{"compound": "rebonded SB steps on clean Si(001)-(2×1)", "system": "reaction Si2H6(g) → Si2H5* + H* (dissociative adsorption) at the two atoms of the upper terrace's last dimer (bare Si and bare Si), 4.73 nm² cell", "method": "HSE06-D3(BJ)//r²SCAN+rVV10", "remark": "not checked against measurements; the steps were kept buckled, though a level form with spins is lower in some methods", "energy of adsorption before reaction, with negative values for bound states [eV]": -0.83, "reaction energy ΔE, separated reactants → product [eV]": -2.55}
{"compound": "bare (0001) surface of α-Al2O3", "system": "reaction SiMe3(NMe2) → SiMe3* + NMe2* (dissociative adsorption), 1.37 nm² cell", "method": "RPBE//r²SCAN+rVV10", "remark": "not checked against measurements", "energy of adsorption before reaction, with negative values for bound states [eV]": -0.84, "reaction energy ΔE, separated reactants → product [eV]": 0.31, "reaction energy ΔE, separated reactants → product, at the most favorable site found [eV]": 0.33}
{"compound": "silanol-terminated alpha-cristobalite SiO2 (101) surface, 4.9 OH nm⁻², all single silanols", "system": "etch step (*CH2)(*O)2SiF + H(g) → (*O)2SiHF + *CH2• (H• breaking the Si-C back bond, from the Si side; CH2 in place of one of the site's O neighbours), 1.63 nm² cell", "method": "RPBE//r²SCAN+rVV10", "remark": "not checked against measurements", "energy of adsorption before the reaction step (negative if bound) [eV]": 0.06, "ΔE_rxn (separated reactants → product) [eV]": 0.72}
{"compound": "otherwise H-covered 4H-SiC(000-1)", "system": "reaction SiH4(g) → SiH3* + H* (dissociative adsorption) at two neighbouring top atoms (bare C and bare C), 0.98 nm² cell", "method": "rev-vdW-DF2//r²SCAN+rVV10", "remark": "not checked against measurements", "energy of adsorption before reaction, with negative values for bound states [eV]": -0.26, "reaction energy ΔE, separated reactants → product [eV]": -4.37}
{"compound": "β-Si3N4(10-10) terminated with 4.5 NH2 and 4.5 NH groups per nm²", "system": "reaction NH2* + H2S → SH* + NH3 (surface group's replacement), 1.32 nm² cell", "method": "rev-vdW-DF2//r²SCAN+rVV10", "remark": "not checked against measurements", "energy of adsorption before reaction, with negative values for bound states [eV]": -0.44, "E_rxn (separated products vs. separated reactants) [eV]": 0.19, "reaction energy at the most stable site found, from separated reactants to separated products [eV]": 0.06, "ΔE_rxn from the separated reactants to the adsorbed products, prior to desorption [eV]": -0.21, "ΔE_des of the gaseous product [eV]": 0.40}
{"compound": "2×1-reconstructed Si(001), otherwise H-terminated", "system": "reaction GeCl2(g) → GeCl2* (addition to dangling bonds; the Ge atom bridges the two sites) at the two atoms of one dimer (bare Ge and bare Ge), 2.36 nm² cell", "method": "rev-vdW-DF2//r²SCAN+rVV10", "remark": "not checked against measurements; one of the step's bonds has already formed", "energy of adsorption before reaction, with negative values for bound states [eV]": -1.05}
{"compound": "bare amorphous InGaZnO4", "system": "etch step *InF + HF(g) → *InF-F + H (on 1 O) (HF splitting its H-F bond; once the site has reacted with 1 HF), at a site with one In that starts bonded to O at 1.98, O at 2.07, O at 2.15, O at 2.56 and F at 2.09 Å, 1.16 nm² cell", "method": "rev-vdW-DF2//r²SCAN+rVV10", "remark": "not checked against measurements; one patch of a glass that a learned potential made", "energy change on adsorption of the intact reactant (negative if bound) [eV]": -1.23, "ΔE (separated reactants → product) [eV]": -1.35}
{"compound": "fluorinated β-Ga2O3(010), θ(F) = 11.6 nm⁻²", "system": "ligand transfer F* + SiHCl(CH3)2 → Cl* + SiHF(CH3)2, which hands Cl to a top Ga atom (originally bonded to 3 F and 2 O), 1.37 nm² cell", "method": "r²SCAN+rVV10", "remark": "not checked against measurements; the surface is metastable, as it has a lower form", "energy of adsorption before the reaction step (negative if bound) [eV]": -1.08, "ΔE_rxn (separated reactants → adsorbed products, before desorption) [eV]": -0.63}